First-principles data

formula; system; theory; remark; result
Ge-I; substitutional Se, spin magnetic moments of 1 and 0 μB in charge states +1 and 0, respectively; r2SCAN; "depends on the cell's size; such values missed their lab check"; "relaxation energy (charge +1, from the geometry of charge 0) 0.01 eV; Huang Rhys factor (charge +1, from the geometry of charge 0) 0.29; effective phonon energy (charge +1, along the +1/0 configuration coordinate) 21 meV; relaxation energy (charge 0, from the geometry of charge +1) 0.01 eV; Huang Rhys factor (charge 0, from the geometry of charge +1) 0.28; effective phonon energy (charge 0, along the +1/0 configuration coordinate) 20 meV"
oxygen interstitial defect in a-In-Zn-O, In/Zn = 1/5; mean over sites, Fermi level at the conduction band minimum, against ½O2; DD-PBE0; "a learned potential made the glass; not checked against measurements, and a related check on crystals missed"; "formation energy (charge 0) 0.80 eV; formation energy (charge -2) -1.23 eV"
adsorbed O2 on Rh(111) with preadsorbed CO at 6.0 per nm²; lateral cell area: 1.01 nm²; RPBE//rev-vdW-DF2; the same calculation in rev-vdW-DF2 missed its lab check on clean surfaces; adsorption energy (negative if bound) -0.67 eV
protonolysis reaction Rh(CH2CHCH2)3 + CH3CH(CH3)OH → Rh(CH3CH(CH3)O)(CH2CHCH2)2 + CH3CHCH2 in the gas phase; -; PW6B95-D3(BJ)//ωB97X-D3(BJ); the same calculation in ωB97M-V missed its lab check on transition metals' reaction enthalpies; reaction enthalpy at 298 K 54.5 kJ/mol